DFT results

(103)-oriented HoPd2Si2 surface (No. 139) / r2SCAN / surface energy per unit area: 1.4 J/m2
Cd(OH)2·H2O (P21/m) / r²SCAN+rVV10 / formation energy per atom: -1.1 eV/atom
Ca3Mg4Si4 (Immm) / r2SCAN / formation energy per atom: -0.4 eV/atom
(0001)-oriented Nb<sub>2</sub>CH<sub>2</sub> surface (P-3m1, trigonal) / r2SCAN / workfunction: 4.1 eV
C11H9O10 (R-3) / r2SCAN / volume: 13 A^3/atom
InYSe<sub>2</sub> (R-3m, rhombohedral) / mBJ / calculated mBJ band gap: 1.09 eV
CuAsSe<sub>2</sub> (Pnma, orthorhombic) / r²SCAN+rVV10 / formation energy per atom: -0.1 eV/atom; vs lab value: CuAsSe2 (phase not stated): formation enthalpy -73.8 kJ/mol (298 K, EMF)
LiKO (P4/nmm, tetragonal), element: Li, temperature: 600, vacancies: 2 / PET-MAD corrected by r²SCAN, by classical dynamics (remark: an upper limit) / log10 of the Li tracer diffusion coefficient (or its upper bound) at 600 K with 2% Li vacancies, from MD with a DFT-corrected potential: -8.25 cm²/s / log₁₀ σ_Li (ionic, 600 K, 2% of Li sites vacant, value or upper limit): -3.39 log₁₀ of S/cm
half-Heusler SnCuMg / r2SCAN / formation energy per atom: -0.2 eV/atom
LiZn2GaO4 (I-42m) / r2SCAN / magnetic moment per atom: 0.0 μ_B/atom
Ta<sub>2</sub>Ba<sub>5</sub>O<sub>10</sub> (Cm, monoclinic) / r2SCAN / magnetic moment per atom: 0.0 μ_B/atom
Ni<sub>3</sub>Ge containing 5% vanadium in place of germanium / PBE / antiphase boundary energy on the slip plane: 426 mJ/m² / APB energy on the cross-slip plane: 343 mJ/m² / solute-induced lattice strain Δa/a: -0.132 % / site exchange energy E<sub>ex</sub>: 2.06 eV